Calculated properties

formula; case; method; remark; result
reaction IrCp(CO)2* → Ir(cyclo[CCHCHCHCH])(CO)2* + H* on Ir(100); -; harmonic transition-state theory on optB88-vdW//rev-vdW-DF2; "the same calculation in rev-vdW-DF2 missed its lab check on barriers; it probably has a faster way to split"; log10 of the probability of reaction per surface impingement from the gas at 300 °C 0.0
surface reaction CH3CH2OH* → CH2CH2OH* + H* over Rh(111) at a Me-amd coverage of 2.5 per nm²; 1.57 nm² cell, Me-amd: N,N'-dimethylacetamidinate; harmonic transition-state theory on optB88-vdW//rev-vdW-DF2; "the same calculation in rev-vdW-DF2 missed its lab check on clean surfaces' barriers; any barrier to entering the layer is left out"; log10 of the reactive sticking probability at 300 °C, assuming no blocking by the layer -3.2
reaction AlH(CH3)2* → AlH(CH3)* + CH3* on Al-terminated RuAl(100) precovered with 2.5 (EtCp) per nm²; in-plane cell area 1.61 nm²; harmonic transition-state theory on RPBE//rev-vdW-DF2; "the barrier may be too high, as the path starts above the reactants' lowest state; the layer rearranges into a higher form than its reference, and a lower one may exist; the search may have missed a lower arrangement of the layer; the barrier may be too low, as DFT didn't follow the whole path"; log10 of the reactive sticking probability at 300 °C, assuming no blocking by the layer -25.1
reaction Ru(Me-amd)2(CO)2* → Ru(Me-amd)2(CO)* + CO* on Ru(10-15) precovered with 5.9 Si per nm²; 1.69 nm² cell, Me-amd: N,N'-dimethylacetamidinate; harmonic transition-state theory on rev-vdW-DF2; "this method missed its lab check on clean surfaces' barriers; no saddle, as the path falls straight to the products; may be too fast, as any rise to the separated fragments isn't counted"; log10 of the probability of reaction per surface impingement from the gas at 300 °C 0.0
dissociation of MoO2Br2* into MoO2Br* and Br* on the Si-terminated (112) surface of tetragonal MoSi2 precovered with 16.9 Si/nm²; in-plane cell area 1.24 nm²; harmonic transition-state theory on rev-vdW-DF2; "this method missed its lab check on clean surfaces' barriers; the layer has a lower arrangement that the search missed; the surface itself rearranges; counts from the reactant's rearranged layer; the top may be too high, as its layer is in a higher form than the reactant's; may be too fast, as any rise to the separated fragments isn't counted"; log10 of the probability of reaction per surface impingement from the gas at 300 °C 0.0
H loss from SiH2Cl2* to give SiHCl2* and H* on the Si-terminated (111) facet of NiSi2 already carrying 8.7 Cl adatoms per nm²; in-plane cell area 1.15 nm²; harmonic transition-state theory on RPBE//rev-vdW-DF2; the surface itself rearranges; log10 of the reactive sticking probability at 300 °C, assuming no blocking by the layer -30.1
*MoOCl4 → *MoOCl3 + *Cl on Mo(321) predosed with chlorine to 7.2 atoms nm⁻²; in-plane cell area 1.11 nm²; harmonic transition-state theory on rev-vdW-DF2; "this method missed its lab check on clean surfaces' barriers; the saddle has no imaginary mode on a rigid slab; the layer rearranges into a higher form than its reference, and a lower one may exist; any barrier to entering the layer is left out; may be too fast, as any rise to the separated fragments isn't counted"; log10 of the reactive sticking probability at 300 °C, assuming no blocking by the layer 0.0
the reaction SiH3N(CH3)2* → N(CH3)2* + SiH3* on Si-terminated C54-TiSi2(111) precovered with 8.8 Br per nm²; 1.36 nm² cell; harmonic transition-state theory on optB88-vdW//rev-vdW-DF2; "the same calculation in rev-vdW-DF2 missed its lab check on clean surfaces' barriers; the layer has a lower arrangement that the search missed; the surface itself rearranges; the layer rearranges into a higher form than its reference, and a lower one may exist; the search may have missed a lower arrangement of the layer; may include a further rebuilding of the surface; the layer is metastable; only an estimate, as no saddle converged; may be too fast, as any rise to the separated fragments isn't counted"; log10 of the reactive sticking probability at 300 °C, assuming no blocking by the layer -22.3